First-principles data

Calculations on the surface dissociation step CH₃CH(CH₃)O* + * → CH₃CHCH₃* + O* on N/Ti-terminated TiN(100) with rev-vdW-DF2 yield a C-O distance in the transition state (breaking bond) of 2.30 Å, a magnitude of the transition state's imaginary frequency (rigid slab) of 277 cm-1, a net Bader charge on the adsorbate in the transition state of -0.76 e and a zero-point correction to the forward barrier of -0.13 eV.